wurtzite AsB by HSEsol => magnetic moment per atom 0.00 μB/atom
B2NiRuTa (Imm2) by DFT (r2SCAN) => magnetic moment per atom 0.00 μB/atom
Bi2O3 (Fd-3m) by r²SCAN+rVV10 => magnetic moment per atom 0.00 μB/atom
CsRb2Ca2VMo2O12 (C2/c) by DFT (r2SCAN) => magnetic moment per atom 0.00 μB/atom
N7Sc8 (P4332) by DFT (r2SCAN) => magnetic moment per atom 0.00 μB/atom
Cu2O6PbW (Pbca) by r²SCAN+U => magnetic moment per atom 0.00 μB/atom
Nb2OSc (P4/nmm) by DFT (r2SCAN) => magnetic moment per atom 0.00 μB/atom
Lu2NiP2 (P63/mmc) by DFT (r2SCAN) => magnetic moment per atom 0.00 μB/atom
BaO2Zn (Pbca) by r²SCAN+rVV10 => magnetic moment per atom 0.00 μB/atom
CaMoO6PbSr (Pc) by DFT (r2SCAN) => magnetic moment per atom 0.00 μB/atom
YHfONS (P3m1) by DFT (r2SCAN) => magnetic moment per atom 0.00 μB/atom
NiSiTe (Pbca) by DFT (r2SCAN) => magnetic moment per atom 0.00 μB/atom
PbRbSb9Sr10 (Iba2) by r²SCAN+rVV10 => magnetic moment per atom 0.00 μB/atom
Cd2OSc2 (P-3m1) by r²SCAN+rVV10 => magnetic moment per atom 0.00 μB/atom
ordered TiGe0.5Si1.5 (C2221) by DFT (r2SCAN) => magnetic moment per atom 0.00 μB/atom
GeS4SiZn4 (R3m) by DFT (r2SCAN) => magnetic moment per atom 0.00 μB/atom
RaSnS3 (Pnma) by HSE06+D3 => magnetic moment per atom 0.00 μB/atom
Bi3Rh (Pnma) by vdW-DF-cx => magnetic moment per atom 0.00 μB/atom
Mg4O34Zr15 (P-1) by DFT (r2SCAN) => magnetic moment per atom 0.00 μB/atom
AgP2 (C2/c) by DFT (r2SCAN) => magnetic moment per atom 0.00 μB/atom
NaLi7Mg4Cd4Bi8 (Cm) by r²SCAN+rVV10 => magnetic moment per atom 0.00 μB/atom
Ti2Ta (P6/mmm) by DFT (r2SCAN) => magnetic moment per atom 0.00 μB/atom
FeNaO6Se2 (P-3m1) by DFT (r2SCAN) => magnetic moment per atom 0.00 μB/atom
BeN2Si (P-42c) by DFT (r2SCAN) => magnetic moment per atom 0.00 μB/atom